| formula | case | functional | remark | surface stress σ_s parallel to the 5.08 Å side of the cell (+ tensile, − compressive) [N/m] | surface stress τ transverse to the 5.08 Å unit-cell edge (τ > 0 tensile) [N/m] | magnitude of the shear component of the surface stress along the 5.08 Å axis [N/m] |
|---|---|---|---|---|---|---|
| a free-standing (110) film of 16 cation layers cut from polar orthorhombic (Pca21) ZrO2 | polar axis c, bare | r2SCAN+rVV10 | not checked against measurements | -2.33 | 0.76 | 0.02 |